Calculations on the N_{O}–H_{i} center in rhombohedral perovskite LaAlO3 with HSE06 (remark: shallow levels aren't counted) yield a highest stable q of 5 e and a most negative stable charge state of -2 e.